Simulation summary

Calculations on a neutral Nb-on-Hf antisite (site 1 of 3) in Hf3Ta3NbC7 (space group P1) (28-atom cell) with LDA yield an electronic DOS in a window of about ±0.4 eV centered on the Fermi energy of 0.293 states/eV per atom.

With optPBE-vdW, we obtain for A15 Mo3Ge (space group Pm-3n) an electronic DOS in a window of about ±0.4 eV centered on the Fermi energy of 0.518 states/eV per atom.

With rMS-RPBEl, we obtain for Hf substituting for Sr (11-fold site) in Sr6PtBi2 (space group P-62m) (1 in 18) an electronic DOS in a window of about ±0.4 eV centered on the Fermi energy of 0.627 states/eV per atom.

Calculations on a neutral C vacancy (site 4 of 8) in Ta4MoSi3C8 (space group P3m1) (48-atom cell) with HSE12s yield an electronic DOS in a window of about ±0.4 eV centered on the Fermi energy of 0.333 states/eV per atom.

Calculations on a Ge atom occupying a Si lattice site in ScPdSi (space group Pnma) (1 of 8 replaced) with PBEsol yield an electronic DOS in a window of about ±0.4 eV centered on the Fermi energy of 0.633 states/eV per atom.

With HSE06, we obtain for a Ge atom occupying a Si lattice site in MgScAu2Si2 (space group Amm2) (1 of 8 replaced) an electronic DOS in a window of about ±0.4 eV centered on the Fermi energy of 0.252 states/eV per atom.

Calculations on an Au atom occupying a Fe lattice site in Mn3FeSi4 (space group R3) (1 of 4 replaced) with HSE06 yield an electronic DOS in a window of about ±0.4 eV centered on the Fermi energy of 0.290 states/eV per atom, a spin polarization near the Fermi level of -13.12 %, a total spin moment per cell of 37.33 μB and a largest single-site spin moment (m_max) of 3.188 μB.

Calculations on Ga substituting for Si (site 1 of 2) in NbTi2Si2C5 (space group P3m1) (1 in 8) with WC yield an electronic DOS in a window of about ±0.4 eV centered on the Fermi energy of 0.284 states/eV per atom.